DFT results

formula, system, method, remark, height above the mid-plane of the sheet [Å]
Sb adatom on a free-standing 1H-WS2 monolayer containing a single top-layer S vacancy, landing site for approach from below, r2SCAN+rVV10, this method missed its lab check, -4.72
Cu single atom + V_Se(top) in free-standing InSe monolayer, "as adsorbed, incident from above", r2SCAN+rVV10, this method missed its lab check, 2.44